Simulation summary

At the PET-OMAD-S (machine-learned potential) level, AgAlRuTa [F-43m, no. 216] shows a shear modulus (Hill average) of 22.19 GPa, a Young's modulus (Hill average) of 64.06 GPa, an elastic constant C11 of 194.1 GPa, an elastic constant C12 of 186.9 GPa, an elastic constant C44 of 57.92 GPa and a Poisson's ratio (Hill average) of 0.444.

According to DFT (LDA), a 2D slab of GaSe (using the GaTe cell parameters) has an electron affinity of 4.56 eV.

According to PBE+D3(BJ), SeCl4 [P212121] has a density of 2.785 g/cm³, a mean distance to the nearest neighbour of 2.274 Å, a lattice constant a of 6.318 Å, a lattice constant b of 7.039 Å, a lattice constant c of 11.84 Å and a mean distance from the Cl site to its first shell of neighbours of 2.298 Å. Experimentally, SeCl4 (α) has a density of 2.68 g/cm³.

At the DFT (LDA) level, Ge2SbGaTe5 [P3m1] (-4.5% biaxial strain in the (0001) plane) shows an energy relative to the unstrained cell of 30.16 meV/atom and a mean in-plane stress, positive in tension of -4.175 GPa.

At the DFT-PBE level, W2MoO9 [P-3m1] (-1.6% uniaxial strain along [0001]) shows a computed band gap of 0.25 eV.

At the PBEsol+D3(BJ)-ATM level, GaMg<sub>2</sub>Tl [F-43m, no. 216] shows a formation energy of 0.03 eV/atom.

According to DFT-PBEsol, Li<sub>2</sub>NbO<sub>6</sub>V [R3, no. 146] (remark: doubtful) has an electron effective mass of 2.01 m_e.

At the DFT-PBEsol level, N<sub>4</sub>Ta<sub>3</sub>W [Imm2, no. 44] (+1% (010) biaxial strain) shows a density of states within about 0.2 eV of the Fermi level of 0.287 states/eV per atom, an energy relative to the unstrained cell of 4.879 meV/atom and a mean in-plane stress, positive in tension of 7.473 GPa.